First-principles data

DFT-r2SCAN predicts that Ru at the Rh(111)/β-Si3N4(0001) coincidence interface (preferred site, area per solute 1.56 nm², surface cell ratio 25:3, relative rotation 30°, residual Si3N4 strain 2% / 2%) (remark: an idealized interface, with no sites tried inside the Si3N4) has a shortest Ru-Rh distance from the solute of 2.62 Å, a Bader charge of the Ru solute of 0.26 e, a Hirshfeld magnetic moment of the Ru solute of 0.00 μB and a Voronoi volume of the Ru solute of 13.5 Å³.